First-principles data

Task: estimate the DFT (r2SCAN) result for orthorhombic K2NiP2 [No. 63].
Answer: net spin moment 0.00 μ_B/atom

Task: estimate the DFT (r2SCAN) result for SrNb2O6 [C2221].
Answer: net spin moment 0.00 μ_B/atom

Task: estimate the hybrid DFT (HSE06) result for Ag2SiP2 [I-42d].
Answer: net spin moment 0.00 μ_B/atom

Q: What does DFT (r2SCAN) give for Sc2SiO5 [P-1]?
A: The net spin moment is 0.00 μ_B/atom.

Task: estimate the DFT (r2SCAN) result for orthorhombic Mn2FeGe3 [No. 65].
Answer: net spin moment 1.03 μ_B/atom

Q: What does r²SCAN+rVV10 give for rhombohedral La5SbTe4 [No. 166]?
A: The net spin moment is 0.00 μ_B/atom.

Task: estimate the vdW-DF3-opt2 result for Sn2O3 [R-3].
Answer: net spin moment 0.00 μ_B/atom

Q: What does r²SCAN+rVV10 give for orthorhombic BaNd2S4 [No. 62] (remark: 4f moments left out)?
A: The net spin moment is 0.00 μ_B/atom.